- CuBiTe2 in R-3m, no. 166: SevenNet-0 (machine-learned potential) mean atomic volume 27.1 Å³/atom